Calculated properties

ordered Sr$_{0.5}$Ca$_{0.5}$O [P4/mmm] | DFT (PBEsol) | volume: 15 Å³/atom